Ba4Zr3TiO12 (No. 229) / PET-MAD-S 1.6+D3(BJ) (machine-learned potential) / mixing energy relative to BaTiO3 and BaZrO3 in the Pm-3m structure: 8.255 meV atom⁻¹